[r²SCAN+rVV10] HfCp(NMe2)3 on bare Mo(110), adsorbed without dissociation, 0.89/nm² (remark: partly dissociated, with a bond stretched by over 18%): shortest bond from adsorbate Hf to surface Mo = 3.03 Å, shortest bond from adsorbate C to surface Mo = 2.15 Å, largest change in Hf-C bond length on adsorption = 2.712 Å, largest change in Hf-N bond length on adsorption = 0.193 Å, largest change in C-C bond length on adsorption = 0.096 Å